[HSE06] C_O with added F near the a-SiO2/a-InGaZnO4 interface, 1.7 Å into the amorphous InGaZnO4 from interface 1 (remark: one site in one model; a metastable level; the glass itself may hold the carrier; includes a wider rearrangement of the stack; this method missed its lab check): +2/+1 trap level above the valence band edge of amorphous InGaZnO4 = 1.98 eV
[HISS] O vacancy with added S near the amorphous Al2O3/amorphous InGaZnO4 interface, 5.1 Å into the amorphous Al2O3 from interface 1 (remark: one site in one model; a metastable level in HSE06; the glass itself may hold the carrier; the passivant doesn't stay bonded at the defect; the defect moves or rebonds away from this site; includes a wider rearrangement of the stack; the same calculation in HSE06 missed its lab check): +5/+4 trap level above the valence band edge of amorphous InGaZnO4 = 0.43 eV
[TASK] C on O's site with added H near the interface of amorphous HfO2 on amorphous InGaZnO4, 6.7 Å into the amorphous InGaZnO4 from interface 1 (remark: one site in one model; a metastable level in HSE06; the glass itself may hold the carrier; the passivant doesn't stay bonded at the defect; includes a wider rearrangement of the stack; the same calculation in HSE06 missed its lab check): +2/+1 trap level above the valence band edge of amorphous InGaZnO4 = 1.81 eV, +1/0 trap level above the valence band edge of amorphous InGaZnO4 = 0.92 eV